DFT results

HSE06@PBE run on MgCd5S6 (space group P3m1, No. 156) finished: theoretical band gap = 2.32 eV